compound; system; functional; remark; mean E − E_VBM of the Ti d level in the CB [eV]; energy above the valence band edge of the bottom of the conduction-band Ti d level [eV]; upper edge of the Ti d level in the conduction band relative to the VBM [eV]; degree of filling of the Ti d-derived band lying in the conduction band [%]; proportion of the titanium d level in the conduction band residing on titanium [%]
Ti-doped 3C-SiC (F-43m, 7.6×10²⁰ cm⁻³, 1.56% of Si sites substituted); without spin-orbit coupling, periodic arrangement of neutral dopant atoms, undoped bulk r2SCAN cell dimensions; TASK on r2SCAN geometries; not checked against measurements; 3.44; 2.88; 4.74; 0.0; 55